Compound & Space group & Functional & Remark & E_form [eV/atom] \\
\hline
In2GaAs3 & No. 44 & DFT (PBEsol) & - & -0.23 \\
HfZr4N5 & No. 166 & WC & doubtful: it includes the strain energy of another functional's geometry & -1.95 \\
HfSiCSn & R3m & rVV10 & - & 0.26 \\
InScSe3 & No. 194 & DFT (r2SCAN) & doubtful: it includes the strain energy of another functional's geometry & -1.16 \\